Relaxed structures from a DFT study of an ordered monolayer of the phosphonic acid C10H6F17O3P (R-PO(OH)2 → RPO3* + H2, R = 1H,1H,2H,2H-perfluorodecyl) on bare Al(111)

They can include metastable forms, forms that only their symmetry keeps from distorting, and reference structures, such as a clean host or a free molecule. Many lattices were held, and may come from another functional. Learned potentials proposed many of the starting structures, and made any amorphous part.

A slab (16 Al, 10 C, 17 F, 4 H, 3 O and 1 P atoms), relaxed in rev-vdW-DF2 with the first 8 atoms held:
51
Lattice="-5.6405 0 0 0 -4.8848 0 0 0 42" pbc="T T F"
Al -2.82 -3.257 1
Al 0 -3.257 1
Al -4.23 -0.814 1
Al -1.41 -0.814 1
Al -4.23 -4.071 3.303
Al -1.41 -4.071 3.303
Al -2.82 -1.628 3.303
Al 0 -1.628 3.303
Al -5.606 -4.854 5.628
Al -2.85 -4.856 5.63
Al -1.409 -2.464 5.618
Al -4.229 -2.419 5.845
Al -1.401 -0.806 7.799
Al -2.75 -3.28 8.135
Al -0.058 -3.279 8.144
Al -4.223 -0.733 8.098
O -4.208 -0.954 9.938
O -5.503 -3.132 9.989
O -2.947 -3.148 9.978
P -4.219 -2.412 10.475
C -4.21 -2.339 12.262
H -2.605 -0.843 12.256
H -5.065 -1.704 12.548
H -4.395 -3.349 12.66
H -2.077 -2.491 12.686
C -2.891 -1.76 12.8
F -1.297 -4.719 14.33
C -3.059 -1.412 14.268
F -3.97 -0.374 14.392
F -0.812 -1.959 14.767
F -3.572 -2.489 14.951
C -1.737 -0.969 14.97
C -1.843 -0.697 16.512
F -0.037 -4.029 16.618
F -2.763 -4.593 16.703
F -2.289 -1.843 17.102
F -5.238 -1.275 17.081
C -0.508 -0.269 17.226
C -0.678 -4.868 18.766
F -1.513 -3.801 18.923
F -4.368 -3.502 18.903
F -1.244 -1.079 19.345
C -4.988 -4.541 19.531
F -4.17 -0.749 19.494
C -5.202 -4.135 21.036
F -0.089 -2.88 21.082
F -2.96 -3.332 21.32
F -0.427 -0.114 21.642
C -3.898 -4.115 21.898
F -3.401 -0.473 22.065
F -4.198 -3.605 23.115

A slab (16 Al, 10 C, 17 F, 4 H, 3 O and 1 P atoms), relaxed in rev-vdW-DF2 with the first 8 atoms held:
51
Lattice="2.8203 4.8848 0 -2.8203 4.8848 0 0 0 42" pbc="T T F"
Al 0 1.628 1
Al -1.41 4.071 1
Al 1.41 4.071 1
Al 0 6.513 1
Al 0 3.257 3.303
Al -1.41 5.699 3.303
Al 1.41 5.699 3.303
Al 0 8.141 3.303
Al 0.022 4.901 5.623
Al 2.794 4.898 5.623
Al 1.412 7.301 5.623
Al 1.405 2.445 5.884
Al -1.406 4.067 7.808
Al -0.062 1.599 8.223
Al 1.426 4.138 8.216
Al 0.06 6.465 8.174
O -0.147 6.554 10.011
O 0.14 1.736 10.068
O 1.464 3.901 10.061
P -1.383 7.317 10.555
H -1.197 5.097 12.316
C -1.296 7.292 12.343
H -0.26 7.582 12.59
H 0.856 3.183 12.748
C -1.632 5.909 12.924
H 0.097 0.876 12.957
F 0.327 5.743 14.251
C -1.057 5.805 14.325
F -1.189 3.445 14.405
F -1.375 6.934 15.046
C -1.546 4.564 15.127
F -0.089 9.508 15.177
F 0.36 4.218 16.499
C -0.985 4.429 16.585
F 1.371 6.985 16.786
F -1.23 5.601 17.241
C -1.597 3.28 17.451
F -0.109 8.414 17.604
F -0.148 2.01 18.891
C -0.91 3.137 18.89
F -0.093 4.203 19.13
F 0.013 6.902 19.783
C 0.877 7.924 20.062
F 0.187 9.101 20.128
F -0.755 1.529 21.478
C -1.318 2.77 21.472
F -0.35 3.699 21.731
F -0.546 6.852 22.451
C 0.484 7.702 22.662
F -0.002 8.948 22.842
F 1.132 7.325 23.788

A slab (16 Al, 10 C, 17 F, 4 H, 3 O and 1 P atoms), relaxed in rev-vdW-DF2 with the first 8 atoms held:
51
Lattice="-5.6405 0 0 0 -4.8848 0 0 0 42" pbc="T T F"
Al -2.82 -3.257 1
Al 0 -3.257 1
Al -4.23 -0.814 1
Al -1.41 -0.814 1
Al -4.23 -4.071 3.303
Al -1.41 -4.071 3.303
Al -2.82 -1.628 3.303
Al 0 -1.628 3.303
Al -4.231 -2.456 5.618
Al -2.785 -4.848 5.666
Al -0.038 -4.846 5.666
Al -1.411 -2.428 5.734
Al -4.235 -0.803 7.816
Al -5.586 -3.228 8.119
Al -2.88 -3.224 8.111
Al -1.415 -0.84 8.087
O -1.428 -0.644 9.933
O -2.688 -3.33 9.958
O -0.133 -3.348 9.968
P -1.416 -4.067 10.459
C -1.425 -4.131 12.246
H -3.044 -0.727 12.243
H -0.573 -4.77 12.534
H -1.233 -3.12 12.641
H -3.555 -3.96 12.681
C -2.746 -4.699 12.788
F -4.34 -1.74 14.33
C -2.573 -0.17 14.253
F -1.67 -1.216 14.367
F -4.816 -4.497 14.758
F -2.046 -3.985 14.936
C -3.893 -0.604 14.963
C -3.781 -0.868 16.506
F -5.577 -2.432 16.632
F -2.858 -1.854 16.7
F -3.337 -4.603 17.089
F -0.391 -0.298 17.064
C -5.114 -1.295 17.224
C -4.946 -1.556 18.768
F -1.236 -2.954 18.915
F -4.091 -2.605 18.943
F -4.404 -0.441 19.333
C -0.633 -1.897 19.532
F -1.469 -0.818 19.478
C -0.416 -2.282 21.042
F -5.527 -3.536 21.103
F -2.656 -3.082 21.341
F -5.19 -1.409 21.633
C -1.717 -2.292 21.907
F -2.214 -1.047 22.061
F -1.414 -2.787 23.129

A slab (20 Al, 10 C, 17 F, 4 H, 3 O and 1 P atoms), relaxed in rev-vdW-DF2 with the first 10 atoms held:
55
Lattice="-7.0507 2.4424 0 0 -4.8848 0 0 0 42" pbc="T T F"
Al -2.82 -3.257 1
Al 0 -3.257 1
Al -4.23 -0.814 1
Al -1.41 -0.814 1
Al -5.64 1.628 1
Al -1.41 -4.071 3.303
Al -5.64 -1.628 3.303
Al -2.82 -1.628 3.303
Al 0 -1.628 3.303
Al -4.23 0.814 3.303
Al -4.289 -2.472 5.566
Al -1.378 -2.43 5.59
Al -5.686 0.01 5.581
Al -2.777 -0.03 5.576
Al -0.001 -0.006 5.862
Al -2.849 -3.271 7.804
Al -4.285 -0.833 7.818
Al -0.025 -3.17 8.106
Al -1.552 -0.853 8.171
Al -5.542 1.593 8.314
O -0.087 -3.391 9.942
O -1.348 -0.702 10.005
O -5.84 1.772 10.149
P -0.101 -4.822 10.538
H -1.899 -3.185 11.935
C -0.306 -4.645 12.31
H -2.476 0.055 12.287
C -1.718 -4.079 12.556
H -6.57 -1.521 12.675
H -0.173 -0.737 12.803
F -3.657 -2.138 13.577
F -4.216 0.621 13.878
C -1.913 -3.685 14.004
C -3.388 -3.264 14.32
F -1.088 -2.621 14.324
F -1.567 0.16 14.837
F -5.499 -1.448 15.414
F -6.022 1.299 15.692
C -3.715 -2.979 15.828
C -5.208 -2.579 16.124
F -2.899 -1.972 16.251
F -3.436 0.776 16.541
F -0.291 -3.278 17.245
C -5.51 -2.313 17.647
F -0.755 -0.541 17.578
C -7.007 -1.947 17.963
F -4.718 -1.287 18.068
F -5.194 1.45 18.356
F -2.144 -2.656 19.121
C -0.248 -4.1 19.477
F -2.562 0.109 19.516
C -1.739 -3.747 19.805
F -6.535 -0.607 19.892
F -6.978 2.128 20.219
F -1.827 -3.482 21.13

A slab (20 Al, 10 C, 17 F, 4 H, 3 O and 1 P atoms), relaxed in rev-vdW-DF2 with the first 10 atoms held:
55
Lattice="-7.0507 2.4424 0 0 -4.8848 0 0 0 42" pbc="T T F"
Al -2.82 -3.257 1
Al 0 -3.257 1
Al -4.23 -0.814 1
Al -1.41 -0.814 1
Al -5.64 1.628 1
Al -1.41 -4.071 3.303
Al -5.64 -1.628 3.303
Al -2.82 -1.628 3.303
Al 0 -1.628 3.303
Al -4.23 0.814 3.303
Al -4.28 -2.466 5.566
Al -1.373 -2.424 5.632
Al -5.694 0.02 5.627
Al -2.793 -0.021 5.568
Al -0.006 -0.012 5.71
Al -2.844 -3.277 7.812
Al -4.274 -0.837 7.827
Al -0.018 -3.323 8.112
Al -1.526 -0.806 8.135
Al -5.546 1.635 8.286
O -0.087 -3.131 9.956
O -1.338 -0.926 9.975
O -5.831 1.475 10.127
P -0.096 -1.688 10.525
H -1.897 -3.296 11.977
C -0.308 -1.822 12.301
H -2.477 -1.638 12.252
C -1.721 -2.375 12.56
H -6.574 -0.052 12.689
H -0.172 -0.831 12.764
F -3.623 0.568 13.662
F -4.243 -2.196 13.839
C -1.926 -2.702 14.024
C -3.393 -3.146 14.344
F -1.076 -3.724 14.406
F -1.619 -1.611 14.805
F -5.411 -0.124 15.546
F -6.068 1.992 15.654
C -3.727 -3.352 15.863
C -5.2 1.072 16.17
F -2.872 0.596 16.364
F -3.51 -2.164 16.499
F -0.325 -2.975 17.281
F -0.752 -0.837 17.701
C -5.514 0.912 17.705
C -7.008 0.546 18.031
F -4.71 -0.065 18.216
F -5.23 -2.795 18.327
F -2.366 -3.221 19.123
C -0.212 -2.248 19.54
F -6.693 -1.012 19.817
C -1.723 -2.352 19.935
F -2.335 -1.152 19.87
F -6.696 1.141 20.343
F -1.803 -2.807 21.206

A slab (20 Al, 10 C, 17 F, 4 H, 3 O and 1 P atoms), relaxed in rev-vdW-DF2 with the first 10 atoms held:
55
Lattice="-7.0507 2.4424 0 0 -4.8848 0 0 0 42" pbc="T T F"
Al -2.82 -3.257 1
Al 0 -3.257 1
Al -4.23 -0.814 1
Al -1.41 -0.814 1
Al -5.64 1.628 1
Al -1.41 -4.071 3.303
Al -5.64 -1.628 3.303
Al -2.82 -1.628 3.303
Al 0 -1.628 3.303
Al -4.23 0.814 3.303
Al -1.368 -2.473 5.571
Al -7.018 -2.427 5.59
Al -4.28 -2.433 5.584
Al -2.878 -0.028 5.565
Al -5.649 0.002 5.856
Al -2.855 -3.282 7.807
Al -1.417 -0.836 7.799
Al -5.662 1.703 8.131
Al -0.134 -3.299 8.185
Al -4.13 -0.86 8.209
O -6.949 -0.714 10.018
O -4.38 -0.715 10.041
O -5.673 1.467 9.976
P -5.668 0.012 10.512
H -0.459 -1.142 12.082
C -5.681 0.067 12.302
H -4.744 0.558 12.609
H -5.62 -0.973 12.663
F -1.324 -3.523 12.845
C -6.909 0.816 12.87
F -2.758 -1.322 13.412
H -6.581 1.609 13.558
C -0.76 -2.558 13.657
C -1.922 -1.81 14.385
F -0.014 -3.229 14.608
F -3.458 -3.592 14.696
F -1.375 -0.758 15.068
C -2.775 -2.64 15.405
F -4.534 -1.026 15.378
C -3.806 -1.797 16.237
F -5.666 1.618 16.213
F -1.943 -3.244 16.297
C -4.817 -2.647 17.086
F -3.1 -0.997 17.082
F -6.265 -0.787 17.453
F -4.123 1.301 17.791
F -0.577 -0.725 17.933
C -5.665 -1.816 18.118
C -6.777 2.248 18.853
F -4.823 -1.317 19.069
F -1.282 -3.281 19.251
F -6.181 1.241 19.559
C -0.61 -4.277 19.867
F -1.512 -0.251 20.399
F -6.915 -1.317 20.866

A slab (24 Al, 10 C, 17 F, 4 H, 3 O and 1 P atoms), relaxed in rev-vdW-DF2 with the first 12 atoms held:
59
Lattice="-8.4608 0 0 0 -4.8848 0 0 0 42" pbc="T T F"
Al -5.641 -3.257 1
Al -2.82 -3.257 1
Al 0 -3.257 1
Al -7.051 -0.814 1
Al -4.23 -0.814 1
Al -1.41 -0.814 1
Al -7.051 -4.071 3.303
Al -4.23 -4.071 3.303
Al -1.41 -4.071 3.303
Al -5.641 -1.628 3.303
Al -2.82 -1.628 3.303
Al 0 -1.628 3.303
Al -5.676 -4.882 5.603
Al -4.225 -2.432 5.618
Al -2.777 -0.006 5.63
Al -0.008 -4.873 5.743
Al -7.096 -2.409 5.682
Al -1.364 -2.407 5.706
Al -5.62 -3.253 7.899
Al -2.838 -3.252 7.941
Al -4.228 -0.82 7.921
Al -0.014 -3.317 8.192
Al -6.959 -0.79 8.156
Al -1.549 -0.784 8.361
O -8.424 -3.109 10.045
O -7.124 -0.931 9.988
O -1.221 -0.929 10.186
P -8.365 -1.656 10.578
F -6.219 -3.612 11.734
H -6.093 -0.976 12.203
C -8.173 -1.606 12.372
F -3.888 -2.223 12.454
H -0.194 -0.665 12.688
H -0.294 -2.429 12.813
C -6.101 -2.96 12.943
C -6.714 -1.593 12.865
F -4.169 -4.341 13.048
C -4.577 -3.058 13.294
F -6.78 -3.731 13.887
H -6.676 -1.156 13.87
F -1.939 -3.419 14.245
F -2.358 -1.253 14.503
C -4.188 -2.729 14.775
C -2.642 -2.499 14.976
F -4.822 -1.582 15.166
F -4.616 -3.744 15.577
F -0.205 -1.284 15.903
F -8.397 -3.455 16.223
C -2.151 -2.607 16.461
C -0.609 -2.348 16.657
F -2.403 -3.865 16.919
F -2.86 -1.71 17.21
F -6.413 -1.514 17.529
C -0.206 -2.064 18.145
F -6.757 -3.511 18.384
C -7.136 -2.216 18.432
F -0.558 -0.784 18.453
F -0.872 -2.915 18.977
F -6.874 -1.736 19.667

A slab (24 Al, 10 C, 17 F, 4 H, 3 O and 1 P atoms), relaxed in rev-vdW-DF2 with the first 12 atoms held:
59
Lattice="-1.4101 7.3272 0 -5.6405 0 0 0 0 42" pbc="T T F"
Al -5.641 1.628 1
Al -2.82 1.628 1
Al -4.23 4.071 1
Al -1.41 4.071 1
Al -5.641 6.513 1
Al -2.82 6.513 1
Al -4.23 0.814 3.303
Al -1.41 0.814 3.303
Al -5.641 3.257 3.303
Al -2.82 3.257 3.303
Al -4.23 5.699 3.303
Al -1.41 5.699 3.303
Al -4.229 2.47 5.585
Al -1.412 2.476 5.592
Al -5.64 4.858 5.603
Al -4.209 7.278 5.593
Al -1.44 7.291 5.593
Al -2.817 4.902 5.886
Al -2.841 1.599 7.846
Al -5.653 1.589 7.882
Al -5.668 6.478 7.868
Al -4.306 3.974 8.176
Al -1.365 3.972 8.221
Al -2.852 6.635 8.368
O -4.112 4.081 10.008
O -1.577 4.099 10.058
O -2.866 6.293 10.203
P -2.86 4.79 10.595
H -3.274 2.443 11.819
C -2.94 4.544 12.368
C -2.835 3.029 12.645
H -1.783 2.726 12.745
H -3.911 4.951 12.695
H -2.144 5.111 12.873
F -4.255 0.446 13.249
F -4.923 2.974 13.776
C -3.584 2.638 13.897
F -2.204 0.709 14.07
C -3.51 1.107 14.198
F -3.096 3.314 14.998
F -4.736 5.784 15.046
F -1.269 6.164 15.303
C -4.011 0.683 15.616
C -5.664 6.466 15.781
F -5.188 1.316 15.884
F -5.987 3.795 16.434
F -3.074 1.081 16.525
C -5.555 5.995 17.273
C -6.176 4.575 17.536
F -4.232 5.968 17.604
F -1.875 4.718 17.741
F -6.197 6.899 18.07
F -1.205 1.869 18.373
F -4.347 3.319 18.4
C -5.546 3.847 18.773
C -0.775 2.687 19.36
F -5.347 4.753 19.778
F -1.843 3.175 20.027
F -5.662 1.969 20.222

A slab (24 Al, 10 C, 17 F, 4 H, 3 O and 1 P atoms), relaxed in rev-vdW-DF2 with the first 12 atoms held:
59
Lattice="-8.4608 0 0 0 -4.8848 0 0 0 42" pbc="T T F"
Al -5.641 -3.257 1
Al -2.82 -3.257 1
Al 0 -3.257 1
Al -7.051 -0.814 1
Al -4.23 -0.814 1
Al -1.41 -0.814 1
Al -7.051 -4.071 3.303
Al -4.23 -4.071 3.303
Al -1.41 -4.071 3.303
Al -5.641 -1.628 3.303
Al -2.82 -1.628 3.303
Al 0 -1.628 3.303
Al -8.416 -4.858 5.638
Al -5.682 -4.862 5.639
Al -2.826 -4.876 5.634
Al -4.274 -2.452 5.621
Al -1.362 -2.442 5.606
Al -7.033 -2.438 5.979
Al -2.838 -3.25 7.932
Al -4.236 -0.804 7.929
Al -1.447 -0.797 7.892
Al -0.135 -3.27 8.238
Al -7.043 -0.686 8.162
Al -5.484 -3.264 8.478
O -7.145 -0.914 9.989
O -8.381 -3.124 10.061
O -5.838 -3.058 10.3
P -7.167 -2.329 10.622
H -0.707 -0.826 11.74
H -1.163 -2.472 12.227
C -7.49 -2.086 12.373
C -0.498 -1.63 12.467
H -6.789 -1.32 12.745
H -7.318 -3.019 12.932
F -2.703 -4.73 13.027
F -3.068 -1.959 13.596
C -0.865 -1.105 13.836
C -2.401 -0.816 13.951
F -0.188 -4.806 14.096
F -4.836 -4.07 14.542
F -0.503 -1.994 14.817
F -5.104 -1.302 15.14
C -2.916 -0.357 15.357
C -4.471 -0.133 15.457
F -2.287 -4.073 15.672
F -6.881 -3.393 16.102
F -2.57 -1.307 16.271
F -7.147 -0.632 16.691
C -4.96 -4.568 16.887
C -6.512 -4.35 17.002
F -4.338 -3.397 17.209
F -0.555 -2.817 17.661
F -4.594 -0.638 17.789
C -7.004 -3.901 18.422
F -0.739 -0.007 18.364
C -0.094 -3.719 18.551
F -6.43 -2.705 18.736
F -6.632 -4.827 19.351
F -0.363 -3.273 19.8
